First-principles data

| formula | space group | theory | result |
|---|---|---|---|
| Ca3RuO6 | P21/c | r²SCAN+U | calculated density 4.16 g/cc; decomposition energy ΔEd (compound minus competing phases) 43 meV per atom; density of states at the Fermi level 0.11 per eV per atom |
| VOCl | Pmmn | r²SCAN+U+rVV10 | energy per unit area required to peel a layer from the bulk 14.7 meV/Å^2 |